Calculated properties

formula; system; theory; remark; Bader charge of Xe with the core hole (hole charge included) [e]; ΔN_Bader of the adsorbate (core-hole state minus ground state, overestimates charge transfer)
dried a-SiO2 with strained, exposed Si atoms and 1.4 free OH groups per nm²; "Xe atom (in FXe; bonded to F, and to O of the surface) of reacted XeF2 (split into FXe (on O) and F (on Si)), surface concentration Γ = 0.69 nm⁻²"; r2SCAN on r2SCAN+rVV10 geometries; "one small patch, and a learned potential made the glass; the surface is metastable, as it has a lower form; other products may be lower; less sure, as electrons probably drifted into a level that the hole pulls down"; 1.53; 0.43